At the HSE06+BSE level, BeZnSe2 in P-4m2 shows a refractive index at 589 nm with excitons of 2.733.
According to PBEsol, SrCuYSe₃ in P2₁/m has a shear modulus (Hill average) of 29.13 GPa, a Young's modulus (Hill average) of 73.55 GPa, a Poisson's ratio (Hill average) of 0.262, a longitudinal speed of sound in a polycrystal of 4.092 km/s and a transverse speed of sound in a polycrystal of 2.322 km/s.
According to HSE06, SrSnTe₂ in R-3m has a calculated band gap of 1.68 eV.
According to PBEsol, HfTiAsP in P6₃mc has a volume of 17.0 Å³/atom.
According to PBEsol, MgZnO₂ in P3m1 (+1% biaxial strain in the (0001) plane) has an energy relative to the unstrained cell of 1.167 meV/atom and a mean in-plane stress, positive in tension of 1.868 GPa.
According to r2SCAN, Mn₂AlPd₉ in P-3m1 has a calculated band gap of 0.00 eV.
According to HSE06, MoW₃O₁₂ in Pm (remark: without LO-TO splitting) has a highest zone-center phonon of 1077 cm-1.
According to r2SCAN, Ga3AlBAs5 in R3m has a density of 4.911 g/cm³, a mean distance to the nearest neighbour of 2.339 Å, a lattice constant a of 3.894 Å, a lattice constant c of 48.01 Å and a mean distance from the As site to its first shell of neighbours of 2.387 Å.
At the r²SCAN-L level, TiNiCu in I4mm shows a density of states within about 0.2 eV of the Fermi level of 0.465 states/eV per atom and a mean Fermi velocity of 3.579 10⁵ m/s.
At the HISS+SOC level, Li₂CaI₄ in Cmmm shows a calculated smallest direct gap of 4.954 eV.
According to r2SCAN, Rb2K2Au4Se3S in Imm2 has a formation energy of -0.86 eV/atom.
According to r2SCAN, L12 Mn3Ge in Pm-3m (remark: doubtful) has a density of states within about 0.2 eV of the Fermi level of 0.610 states/eV per atom, a mean Fermi velocity of 2.890 10⁵ m/s and a spin polarisation near the Fermi level of -42.61 %.